Simulation summary

With PBEsol+D3(BJ), we obtain for MgZnS2 (P3m1) a ΔH_f of -1.2 eV per atom.
With PBEsol, we obtain for Li3PSSe3 (Cm) a hole effective mass m_h* harmonically averaged over directions of 0.968 m_e, a polycrystalline shear modulus in the Voigt-Reuss-Hill approximation of 9.19 GPa, an E_VRH of 25.00 GPa, a polycrystalline Poisson's ratio ν (Hill average) of 0.361 and a longitudinal wave speed c_L in a polycrystal of 3.695 km/s.
Calculations on Sn4SSe6Te (P3m1) (+1.5% uniaxial strain along [11-20]) with HSE06+D3(BJ) yield a DOS within ~0.4 eV of E_F of 0.101 states/eV per atom.
Calculations on Fe5Pb (P-3m1) with SCAN yield a net magnetization of 2.2 μ_B/atom.
With PBEsol, we obtain for LiC2S2 (C2/m) (remark: doubtful) an angle between the a and c axes of the conventional cell of 99.30 °.
Calculations on GaGe2LiRu4 (#123) with LDA (VWN) yield a calculated energy gap of 0.0 eV.
With r2SCAN, we obtain for CsZn2I5 (C2) a polycrystalline shear modulus in the Voigt-Reuss-Hill approximation of 4.31 GPa, an E_VRH of 11.00 GPa, a polycrystalline Poisson's ratio ν (Hill average) of 0.275, a longitudinal wave speed c_L in a polycrystal of 1.784 km/s and an aggregate shear-wave velocity V_S of 0.994 km/s.
With SevenNet-0 (machine-learned potential), we obtain for Cl5Cs2Rh (#123) a volume per atom of 35 Å³ per atom.
With HSE06, we obtain for AlFeH6Na (#149) ((0001) in-plane biaxial strain of +1.5%) a strain perpendicular to the (0001) plane of -0.887 %.
Calculations on CdHgTe4Zn2 (#6) with HSE06 yield an a of 7.395 Å, a length of lattice vector b of 4.479 Å, a c of 7.753 Å, a crystal density of 6.171 g cm⁻³, a mean nearest-neighbor separation of 2.711 Å and an angle between the a and c axes of the conventional cell of 90.00 °.
Calculations on Br5Cs2Ni (#123) with PBEsol yield an incompressibility of 12 GPa.
Calculations on C12H12S4 (#14) (under an applied pressure of 6 GPa) with DD-RSH-CAM yield a calculated energy gap of 2.4 eV.